Calculated properties

| Formula | Space group | Case | Theory | Remark | Result |
|---|---|---|---|---|---|
| monoclinic HfO2 | P2_1/c | Ba-on-Hf substitution neighboring a Ti-on-Hf substitution, charge -1, spin 1/2, about C1 symmetry, nucleus: Hf with 7 O at 2.04 to 2.20 Å, 2.15 Å from the atom with the most spin | HSE | this charge is never the stable one | ∫(ρ↑ − ρ↓) dV over the atom's Voronoi cell -0.007 electrons; p contribution to the site's PAW-sphere spin magnetisation -0.001 electrons; d-orbital spin population in the atom's PAW sphere -0.006 electrons |
| 4H-SiC | P63mc | vanadium (V, which isn't a vacancy) on Si's site, 4H polytype, charge -1, spin 1, on the quasi-cubic site of Si, about C3v symmetry, nucleus: Si with 4 C at 1.88 to 1.90 Å, 4.39 Å from the atom with the most spin, mean of 3 alike | r2SCAN on HSE06 geometries | - | ∫(ρ↑ − ρ↓) dV over the atom's Voronoi cell 0.000 electrons |